r²SCAN+rVV10 predicts that a cubic Mo3Ge(110)/trigonal SiO2(01-11) junction (remark: this method failed a lab check: work of separation) has an interfacial work of separation of 2.23 J/m^2.
r2SCAN predicts that Ir1 Rh4 Ti5 (P4/mmm) has an electric field gradient Vzz at Ir of -1.68 ×10²¹ V/m², a quadrupole asymmetry parameter for iridium of 0.00, a magnitude of the Ir quadrupole coupling constant of 33.2 MHz and a highest zero-field quadrupole resonance frequency of the Ir nuclei of 16.6 MHz.
r2SCAN predicts that 197Au Mössbauer spectroscopy of Au2 Ba1 Ca1 Mg1 (I-4m2) has an Au quadrupole splitting of 2.91 mm/s, an electric field gradient Vzz at Au of 25.8 ×10²¹ V/m² and a quadrupole asymmetry parameter for gold of 0.62.
r²SCAN+SOC predicts that Ag1 La1 Sb2 (P4/nmm) (remark: The undoped crystal's own electrons and holes change the coefficient by 10 μV/K or more up to 10²¹ per cm³ at 300 K, up to 10²¹ at 600 K and up to 10²¹ at 900 K, and the second set's often at heavier doping and lower temperature too. Those values, of which some even have their sign reversed, hang on the overlap, and on giving electrons and holes the same relaxation time. r2SCAN can close a real gap) has a thermopower S (undoped, T = 300 K) of -18 μV K⁻¹, a thermopower S (undoped, T = 600 K) of -28 μV K⁻¹ and a thermopower S (undoped, T = 900 K) of -29 μV K⁻¹.
r²SCAN+rVV10 shifted to the HSE06 gap gives Br6 Cu1 Os1 (C2/m) a direct absorption coefficient at 589 nm of 16 per μm.
r2SCAN predicts that As3 Au1 La2 Rh4 (P-4m2) has a magnitude of the Au quadrupole coupling constant of 44.9 MHz and a highest zero-field quadrupole resonance frequency of the Au nuclei of 22.5 MHz.
r²SCAN+rVV10 with HSE06 band edges predicts that indium-site cerium (Ce(In)) in ordered In0.25Al0.75Sb (P-43m) has an acceptor ionization energy (0/-) of 1.31 eV and an Ec − ε(0/-) of 0.19 eV.
r²SCAN with HSE06 band edges predicts that zirconium-site niobium (Nb(Zr)) in F1 O4 P1 Zr1 (C2/c) has an emission linewidth at room temperature for hole capture by the 0 charge state of 0.81 eV.
r²SCAN with HSE06 band edges gives V on Cu's site in ilmenite-type CuVO3 (R-3) (in the growth that favours it most) (remark: further charges may be stable) a defect formation energy ΔHD,q (q = +4, EF = EV) of -2.00 eV, a defect formation energy ΔHD,q (q = +2, EF = EV) of -0.92 eV, a defect formation energy ΔHD,q (q = +1, EF = EV) of 0.07 eV and a defect formation energy ΔHD,q (q = 0, EF = EV) of 1.17 eV.
r2SCAN predicts that 193Ir Mössbauer spectroscopy of Ir2 Ni1 Se4 (Fd-3m) has an Ir quadrupole splitting of -1.15 mm/s, an electric field gradient Vzz at Ir of -7.48 ×10²¹ V/m² and a quadrupole asymmetry parameter for iridium of 0.00.
r2SCAN predicts that La6 N4 Si1 (Cmcm) has a magnetic moment per atom of 0.0 Bohr magnetons per atom.
r²SCAN+rVV10 with HSE06 band edges gives spinel ZnAl2S4(100) covered by cubic PbTe(100) (remark: this method missed its lab check) a ΔEv (PbTe relative to ZnAl2S4) of 2.02 eV and a ΔEc (PbTe relative to ZnAl2S4) of -1.19 eV.